Computed values

r²SCAN predicts that scandium titanium nitride (ScTiN$_{2}$) (C2/m) has a total magnetic moment per atom of 0.00 Bohr magnetons per atom.

r²SCAN gives Cu$_{8}$Pt(BC$_{4}$N$_{4}$)$_{7}$(CN)$_{4}$ (P$\bar{4}$2m) (remark: the magnetic order is undecided) a total magnetic moment per atom of 0.01 Bohr magnetons per atom.